Simulation summary

crystal  case  method  remark  result
Sn at the Σ3 (111) symmetric tilt boundary about [11̄0] in bcc Mo  boundary loaded with 1.45 solute atoms per nm²  DFT (PBEsol)  the same calculation in r2SCAN missed its lab check  lowest segregation energy E_seg,min with respect to the most stable solute site in bulk Mo (negative if bound) -0.99 eV
H-atom loss on electron ionization of gaseous RuH₂(CO)₂ (products: RuH(CO)₂⁺ + H + 2 e⁻)  -  B2GP-PLYP-D3(BJ)//ωB97X-D3(BJ)  not checked against measurements  thermochemical threshold at 0 K 10.35 eV
the gas-phase dissociative ionization e⁻ + SiEtCl3 → SiEtCl2⁺ + Cl + 2 e⁻  -  ωB97M-V//ωB97X-D3(BJ)  not checked against measurements  thermochemical threshold at 0 K 11.91 eV
bare Ru(0001)  B atom (in BCl2; bonded to 2 Cl, and to 3 Ru of the surface) of reacted BCl3 (split into BCl2 (on Ru) and Cl (on Ru)), coverage 0.99 per nm²  RPBE ΔSCF on r2SCAN+rVV10 geometries  not checked against measurements; other products may be lower  XPS chemical shift of B 1s vs. B bonded to 3 Cl in BCl₃(g) (adsorbate-free surface work function added) -4.75 eV